Task: estimate the HSE06 (VASP, on relaxed structures, hybrid on mesh: True, mesh: 3) result for Si hopping along Si⁰-Si³⁺-O at a Si(110)/SiO2 interface, model H (entry 17: Si-Si 2.34 Å, Si-O-Si 129°) at -3.0% strain.
Answer: ΔE of the hop -0.330 eV

Q: What does HSE06 with spin–orbit coupling give for Ga for Si in plane 2 (site 1, with 2 Ge and 2 Si as neighbours) at a contact of amorphous Ti0.50(Si,Ge)0.50 on Si0.5Ge0.5, wide sample 7?
A: The bulk-to-site segregation energy is -0.81 eV and the change in electron Schottky barrier height is 0.129 eV.

Q: What does r²SCAN (VASP, relaxed, force limit: 0.015, spin orbit: False) give for B migration along Se–Si⁴⁺–O (Se substituting for O) at the Si(001)/SiO2 interface (model B, around site 27, Si–O–Si angles 153° and 144°)?
A: The ΔE of the hop is 1.22 eV.

Task: estimate the r²SCAN (CP2K, on a learned potential's structure, mesh ang: 44, transmission mesh ang: 260) result for a (20-21) grain-boundary interface in ruthenium.
Answer: RA 0.492 fΩ m²